First-principles data

formula; space group; functional; remark; result; measured
alpha-As2Te3; C2/m; vdW-DF3-opt2; -; "mass density 6.18 g/cm³; energy relative to the most stable decomposition products -10 meV per atom"; density 6.25 g/cm³ (monoclinic)
strontium lanthanum bismuth bromide Sr15LaBi12Br4; I4/mmm; r²SCAN+rVV10; the magnetic order is undecided; "maximum local moment m_max 0.18 Bohr magnetons; saturation magnetization 0.00 T; spin polarization ratio at the Fermi energy (absolute value) 0.00 %; energy advantage of parallel spin alignment over the best alternative arrangement -6 meV per magnetic atom"; -